DFT results

compound; system; theory; d_min(C–Rh), adsorbate C to surface Rh [Å]; r(C–H) within the adsorbate [Å]
CHC-precovered Rh(111) (3.0 CHC per nm²) with adsorbed CH; 1.01 nm² cell; rev-vdW-DF2; 1.97; 1.10